We ran r2SCAN on Tb2ZrSe5 in Pnma, #62 and found that its m*_DOS (electrons) is 0.85 m₀, its 300 K effective density of conduction-band states NC is 2e+19 cm⁻³, its ΔE to next CB is 0.21 eV, its hole effective mass is 0.58 m₀, its hole DOS effective mass is 0.56 m₀ and its 300 K effective density of valence-band states NV is 1.1e+19 cm⁻³.
We ran r2SCAN on CaCu2GeSe4 in I-42m and found that its magnitude of e²qQ/h at the Cu site is 9.36 MHz, its Cu NQR frequency ν_NQR (highest line) is 4.68 MHz, its EFG tensor eigenvalue Vzz for Ge is -0.034 ×10²¹ V/m², its η of the EFG at Ge is 0.00, its magnitude of e²qQ/h at the Ge site is 0.160 MHz and its Ge NQR frequency ν_NQR (highest line) is 0.027 MHz.
When PtCrSbO6 in P42nm, #102 is calculated with r²SCAN+U, the Cr spin moment magnitude (with SOC) is 2.41 μ_B.
When MgNi6Ga5 in Cmmm is calculated with r2SCAN, the Drude plasma frequency is 6.03 eV, the square root of the mean-square Fermi velocity is 6.32 ×10⁵ m/s, the ρ0 × λ is 8.83 ×10⁻¹⁶ Ω m², the minimum plasma frequency is 5.80 eV, the ωp,max is 6.47 eV and the product of bulk resistivity and mean free path (ρ0λ) along the optimal axis is 7.93 ×10⁻¹⁶ Ω m².
We ran r2SCAN on Sr2Pd3AuSn4 in P-4m2, #115 and found that its Sr 4d PDOS at EF (states/eV/Sr atom) is 0.43, its Pd 4d PDOS at EF (states/eV/Pd atom) is 0.23, its Au 5d PDOS at EF (states/eV/Au atom) is 0.12, its Sn 5s PDOS at EF (states/eV/Sn atom) is 0.053 and its Sn 5p PDOS at EF (states/eV/Sn atom) is 0.51.
When Sc2Zr3Ni2 in C2/m, #12 is calculated with r2SCAN, the shear modulus of elasticity is 34.5 GPa, the Young's modulus of elasticity is 92.2 GPa, the ν is 0.34, the crystallographic density Dx is 5.77 g cm⁻³, the bulk modulus is 93.4 GPa and the universal anisotropy is 0.29.
We ran r2SCAN on ScZr2Rh5 in Pbam and found that its avg. Bader charge (Sc) is 1.56 e, its avg. Bader charge (Zr) is 1.68 e and its avg. Bader charge (Rh) is -0.99 e.
We ran r²SCAN+rVV10 on Cs2BaSnO4 in I-4, #82 and found that its 5p-projected electron count per Sn site in the occupied bands is 1.1, its occupied Sn 5p band center relative to the valence band maximum is -2.16 eV, its 2p-projected electron count per O site in the occupied bands is 5.2 and its occupied O 2p band center relative to the valence band maximum is -0.96 eV.
We ran r2SCAN on CaMgSi in Pnma, #62 and found that its bulk modulus B is 53 GPa.
When Pb2NiTeO6 in Fm-3m, #225 is calculated with r²SCAN+U, the m*_DOS (electrons) is 0.39 m₀, the 300 K effective density of conduction-band states NC is 6e+18 cm⁻³, the energy separation to the next conduction band of the same spin is 0.71 eV, the hole effective mass is 1.6 m₀, the hole DOS effective mass is 7.1 m₀ and the 300 K effective density of valence-band states NV is 4.7e+20 cm⁻³.
We ran r²SCAN+rVV10 shifted to the HSE06 gap on Rb2LiSbS4 in Fddd, #70 and found that its refractive index along the a axis at 589 nm is 2.07, its refractive index along the b axis at 589 nm is 2.08 and its refractive index along the c axis at 589 nm is 2.02.
When Mg3Pt12Sb in P4/mmm, #123 is calculated with r2SCAN, the EFG tensor eigenvalue Vzz for Sb is 6.63 ×10²¹ V/m², the η of the EFG at Sb is 0.00, the magnitude of e²qQ/h at the Sb site is 87.0 MHz and the Sb NQR frequency ν_NQR (highest line) is 26.1 MHz.